- zincblende cadmium telluride, Sb dopant on a Te site (Sb_Te): r2SCAN+rVV10 with HSE06 band edges (remark: a further charge may be stable; this method missed its lab check) highest stable defect charge state 0.00 e, q_min (lowest stable charge state) -1 e
- amorphous HfO2 with 6.7 OH per nm², then modified (OH replaced by Cl: 5.0 per nm²), recoil ejection of HfCl from the surface, kick along the outward normal to the group HfCl as a whole, which has 3 Hf-O and 2 Hf-Cl bonds to the surface and whose Hf lies 2.36 Å below the highest atom, 1.19 nm² cell at 0 K: r2SCAN (remark: a learned potential made the glass) average Hf-O bond length to the surface before the kick 2.01 Å, average Hf-Cl bond length to the surface before the kick 2.75 Å, initial Hf-Cl bond length within the group 2.37 Å, net Bader charge on the group before the kick 1.88 e, initial Bader charge of the Hf recoil atom 2.53 e, pre-recoil average Bader net charge of the chlorine atoms bonded to it -0.67 e
- Si(100)-(2×1) with one Si–NH2 and one Si–H on every dimer (same-side NH2 ordering along the row), reaction N-H* + Sn(NMe2)4 → N-Sn(NMe2)3* + HNMe2 (first ligand exchange), periodic cell with a 1.18 nm² cross section: r2SCAN+rVV10 surface-normal dipole of the simulation cell at the TS minus that of the surface before reaction (positive outwards) 0.19 e Å, net charge on the reacting H atom from Hirshfeld population analysis of the transition state 0.07 e, net charge on the reacting Sn atom from Hirshfeld population analysis of the transition state 0.66 e, reaction-induced change in the cell's outward surface dipole, with any gaseous byproduct removed, relative to the surface before the step 0.35 e Å
- monoclinic zirconia, S dopant on an O site (S_O), charge +1, spin 1/2, on the O site with 3 Zr at a mean 2.09 Å, about C1 symmetry, nucleus: O with 4 Zr at 2.14 to 2.33 Å, 2.95 Å from the atom with the most spin: HSE06 (remark: this charge is never the stable one) net p-electron spin within the atom's projector augmented-wave sphere 0.010 electrons